{"formula": "niobium tungsten molybdenum sulfide (Nb2WMo2S10)", "case": "two-dimensional (2D) nanosheet", "xc": "rev-vdW-DF2", "vacuum work function [eV]": 6.11}
{"formula": "ScTi5Co6", "sg": "Immm", "case": "(001) surface, 6.3 Å film", "xc": "r2SCAN", "remark": "doubtful", "vacuum work function [eV]": 4.33}
{"formula": "gadolinium cobalt aluminum germanide (Gd2CoAl4Ge2)", "sg": "I4/mmm, no. 139", "case": "(100) surface, 4.1 Å film", "xc": "HSE12s", "vacuum work function [eV]": 3.74}
{"formula": "Ru5Ni2 intermetallic", "sg": "R-3m, no. 166", "case": "(11-20) surface, 4.0 Å film", "xc": "HSE06", "vacuum work function [eV]": 4.29}
{"formula": "Pt2Cu intermetallic", "case": "thin (0001)-oriented layer, about 13 Å thick, with Au for the outermost Pt", "xc": "PBEsol", "remark": "doubtful", "vacuum work function [eV]": 5.10}
{"formula": "yttrium rhodium aluminum germanide (Y2RhAl4Ge2)", "sg": "I4/mmm, no. 139", "case": "(100) surface, 6.2 Å film", "xc": "HISS", "vacuum work function [eV]": 4.19}
{"formula": "FeIrGa intermetallic", "sg": "P-62m, no. 189", "case": "(10-10) surface, 16.4 Å film", "xc": "optPBE-vdW", "vacuum work function [eV]": 5.02}
{"formula": "YScCu2Ga2 intermetallic", "sg": "P-3m1, no. 164", "case": "(11-20) surface, 8.5 Å film", "xc": "PBEsol", "vacuum work function [eV]": 4.20}